First-principles data

Compound	Theory	Remark	hop frequency per pathway along the bottom of the step at 25 °C [s⁻¹]	hop frequency per pathway along the bottom of the step at 100 °C [s⁻¹]	hop frequency per pathway along the bottom of the step at 250 °C [s⁻¹]	hop frequency per pathway along the bottom of the step at 400 °C [s⁻¹]
lone Zn adatom at a step of Au(100) whose edge runs along a close-packed row	transition-state theory on r2SCAN+rVV10	this method missed its lab check on barriers	5000	320000	3.6e+07	4.9e+08